We ran r2SCAN+rVV10 on Cr1 Np1 Rb2 S4 (No. 10) and found that its nearest neighbours (Cr–S) is 2.53 Å, its nearest neighbours (Np–S) is 2.75 Å and its nearest neighbours (Rb–S) is 3.20 Å.
We ran r²SCAN on B3 Pt5 Rh1 (No. 12) and found that its nearest neighbours (Rh–B) is 2.07 Å and its nearest neighbours (Pt–B) is 2.11 Å.
When Al4 Ni3 Pt2 (No. 12) is calculated with r²SCAN, the nearest neighbours (Ni–Ni) is 2.47 Å, the nearest neighbours (Ni–Al) is 2.48 Å and the nearest neighbours (Pt–Al) is 2.54 Å.
When InTi4Se8 (R-3m) is calculated with r2SCAN+rVV10, the nearest neighbours (Ti–Se) is 2.56 Å and the nearest neighbours (In–Se) is 2.87 Å.
When Cr1 O8 S2 Tl1 (No. 12) is calculated with r2SCAN+U, the nearest neighbours (S–O) is 1.45 Å, the nearest neighbours (Cr–O) is 1.96 Å and the nearest neighbours (Tl–O) is 2.97 Å.
When Ca1 Cu2 Ga1 S4 (No. 121) is calculated with r²SCAN, the nearest neighbours (Ga–S) is 2.27 Å, the nearest neighbours (Cu–S) is 2.34 Å and the nearest neighbours (Ca–S) is 2.92 Å.
When Ba1 Co4 P4 Sc1 (No. 123) is calculated with r²SCAN, the nearest neighbours (Co–P) is 2.18 Å, the nearest neighbours (Sc–P) is 2.90 Å and the nearest neighbours (Ba–P) is 3.31 Å.
When Li1 Mg4 O12 V3 (No. 122) is calculated with r²SCAN, the nearest neighbours (V–O) is 1.71 Å, the nearest neighbours (Mg–O) is 2.01 Å and the nearest neighbours (Li–O) is 2.24 Å.
When Na4 Pu3 S8 Sb1 (No. 166) is calculated with r²SCAN, the nearest neighbours (Sb–S) is 2.78 Å, the nearest neighbours (Pu–S) is 2.80 Å and the nearest neighbours (Na–S) is 2.94 Å.
We ran r²SCAN on Au6 Mn1 Ti1 (No. 12) and found that its nearest neighbours (Au–Au) is 2.85 Å, its nearest neighbours (Mn–Au) is 2.86 Å and its nearest neighbours (Ti–Au) is 2.86 Å.
We ran r²SCAN on NaLi3Ge2 (Pnma) and found that its nearest neighbours (Ge–Ge) is 2.38 Å, its nearest neighbours (Li–Li) is 2.59 Å, its nearest neighbours (Li–Ge) is 2.68 Å and its nearest neighbours (Na–Ge) is 3.03 Å.
We ran r2SCAN+rVV10 on As1 Ba1 Cd2 Sb1 (No. 156) and found that its nearest neighbours (Cd–As) is 2.81 Å, its nearest neighbours (Cd–Sb) is 2.84 Å and its nearest neighbours (Ba–As) is 3.32 Å.
When YSc12Zr5 (C2/m) is calculated with r²SCAN, the nearest neighbours (Sc–Zr) is 3.18 Å, the nearest neighbours (Sc–Sc) is 3.25 Å and the nearest neighbours (Y–Zr) is 3.28 Å.
We ran r²SCAN on Ag1 C1 Sc3 (No. 167) and found that its nearest neighbours (Sc–C) is 2.28 Å and its nearest neighbours (Sc–Ag) is 2.83 Å.
When C10H14N2O8P2Zn2 (No. 14) is calculated with r2SCAN+rVV10, the nearest neighbours (H–O) is 0.97 Å, the nearest neighbours (H–C) is 1.08 Å, the nearest neighbours (N–C) is 1.34 Å, the nearest neighbours (C–C) is 1.38 Å, the nearest neighbours (H–P) is 1.40 Å and the nearest neighbours (P–O) is 1.52 Å.
When Bi1 Br6 Cu1 K1 (No. 5) is calculated with r2SCAN+rVV10, the nearest neighbours (Cu–Br) is 2.45 Å, the nearest neighbours (Bi–Br) is 2.77 Å and the nearest neighbours (K–Br) is 3.23 Å.
We ran r2SCAN+rVV10 on C13H23ClO (No. 4) and found that its nearest neighbours (H–O) is 0.97 Å, its nearest neighbours (C–H) is 1.09 Å, its nearest neighbours (C–O) is 1.43 Å, its nearest neighbours (C–C) is 1.51 Å and its nearest neighbours (C–Cl) is 1.85 Å.
We ran r²SCAN on Pd1 Ru2 Ta1 (No. 123) and found that its nearest neighbours (Ru–Pd) is 2.74 Å and its nearest neighbours (Ta–Ru) is 2.74 Å.
When Ca1 Na1 O12 S3 Y1 (No. 161) is calculated with r²SCAN, the nearest neighbours (S–O) is 1.46 Å, the nearest neighbours (Y–O) is 2.23 Å, the nearest neighbours (Ca–O) is 2.26 Å and the nearest neighbours (Na–O) is 2.53 Å.
When CdBiSb (C2) is calculated with r2SCAN+rVV10, the nearest neighbours (Cd–Sb) is 2.81 Å and the nearest neighbours (Cd–Bi) is 2.89 Å.
When Cd1 Cs3 I4 N1 O3 (No. 62) is calculated with r2SCAN+rVV10, the nearest neighbours (N–O) is 1.25 Å, the nearest neighbours (Cd–I) is 2.78 Å and the nearest neighbours (Cs–O) is 2.99 Å.
When I6 Pb1 Tl4 (No. 55) is calculated with r2SCAN+rVV10, the nearest neighbours (Pb–I) is 3.19 Å and the nearest neighbours (Tl–I) is 3.38 Å.
We ran r²SCAN on Ga3 Pd1 Ta2 (No. 194) and found that its nearest neighbours (Ga–Ga) is 2.48 Å, its nearest neighbours (Pd–Ga) is 2.52 Å and its nearest neighbours (Ta–Ta) is 2.87 Å.
When Ge1 La2 Se1 (No. 59) is calculated with r2SCAN+rVV10, the nearest neighbours (La–Ge) is 3.01 Å and the nearest neighbours (La–Se) is 3.08 Å.